Calculated properties

formula; system; method; remark; core-level Co 2p3/2 binding energy (from the Fermi level, calibrated to one measured line) [eV]
uncovered (0001) face of cobalt; "surface Co atom (bonded to 9 Co, and to C of the adsorbate; 0.1 Å above the adsorbate-free surface's top heavy atom; one of 3 alike) beside the adsorbed product of the step Mo(CO)6 → Mo(CO)5* + CO*, surface coverage 1.19 nm⁻²"; RPBE ΔSCF on r2SCAN+rVV10 geometries; "its lab check passed, but had no case like this; its calibration, in a metal, may not carry over; the product may have lower forms; about the mean of a spin-split line"; 778.14